{"compound": "1T-TiS2", "space_group": "P-3m1", "method": "rev-vdW-DF2", "density of states N(E) averaged over approximately EF ± 0.4 eV [states/eV per atom]": 0.211}
{"compound": "Nb1 Ta7", "space_group": "Im-3m", "system": "Ta-site Ti (next to 8 Ta), sublattice concentration 1/28", "method": "DFT (PBE)", "density of states N(E) averaged over approximately EF ± 0.4 eV [states/eV per atom]": 1.353}